DFT results

Q: What does WC give for a neutral S-on-Se antisite in CuGaSSe (Cc) (under +0.75% of biaxial strain in the (001) plane ({001} on the underlying tetragonal axes), 32-atom cell, from the pure elements) (remark: doubtful: it includes the strain energy of another functional's geometry)?
A: The formation energy E_f is -0.14 eV.

Q: What does PBE+D3(BJ) give for a two-dimensional crystal of beta-InSe (P6_3/mmc) (3 layers)?
A: The energy of cleavage is 0.30 J m-2.

Q: What does r2SCAN give for w-BN (11-20) (P6_3mc) (12.7 Å film) (remark: doubtful: it includes the strain energy of another functional's geometry)?
A: The γ_surf is 2.39 J m-2.

Task: estimate the r2SCAN+rVV10 result for a neutral tantalum vacancy (site 1 of 2) in ordered Ta0.75Nb0.25C (R-3m) (32-atom cell).
Answer: mean density of states in a window of roughly ±0.4 eV centred on EF 0.303 states/eV per atom

Q: What does PBE give for ordered Sn0.75Ge0.25 (P-4m2)?
A: The mean density of states in a window of roughly ±0.4 eV centred on EF is 0.121 states/eV per atom and the ΔH_mix from the Fd-3m end members Ge and Sn is 34.48 meV atom⁻¹.

Q: What does LDA (VWN) give for ordered Hf0.25Zr0.75 (11-20) (P-6m2) (9.5 Å film) (remark: doubtful: it includes the strain energy of another functional's geometry)?
A: The γ_surf is 1.97 J m-2.

Task: estimate the HSE06@PBE result for wurtzite GaN (10-10) (11.2 Å film).
Answer: calculated band gap 2.65 eV
When bulk GaN (2H, P63mc) is measured, the band gap is 3.4 eV.

Task: estimate the PBE result for a tin substitutional on arsenic (site 2 of 5) in Al6As5Sb (P3m1) (1 in 20).
Answer: cell parameter a 4.118 angstrom, cell length c 20.31 angstrom, average nearest-neighbor distance at the 4-coordinate dopant site 2.615 angstrom and relative change in mean atomic volume 1.047 %

Task: estimate the PET-OMat-S (machine-learned potential) result for the (010) surface of CoFe (P21/m) (7.9 Å film).
Answer: γ_surf 2.34 J m-2

Task: estimate the LDA result for Cs4WSeO6 (P3).
Answer: mean atomic volume 24.5 Å³/atom

Task: estimate the PET-OMat-S (machine-learned potential) result for Ti2Rh3Co3 (P-4m2).
Answer: compression modulus 188 GPa

Q: What does PBE give for PVO4 (100) (I-4) (10.5 Å film)?
A: The net spin moment is 0.33 Bohr magnetons per atom.